LAK with a full core hole on r²SCAN geometries run on low-density amorphous InGaZnO₄ (4.75 g/cm³), O atom (neighbours Ga at 1.84 Å (which has 4 O), Ga at 1.89 Å (4 O), Ga at 1.92 Å (4 O)), quenched structure 7, no defects, broadening of 1 eV, energy axis shifted so the ZnO peak matches experiment (remark: not checked against measurements; a learned potential made the glass) finished: O K-edge XAS cross section at the maximum of the sole peak = 1.31 Mb